Computed values

Zr3S4Te2 (P-3m1, #164) | r2SCAN+rVV10 (remark: without LO-TO splitting) | highest Γ-point phonon frequency: 322 cm-1
Al2LuN3 (Imm2, #44) | r²SCAN (remark: without LO-TO splitting) | highest Γ-point phonon frequency: 702 cm-1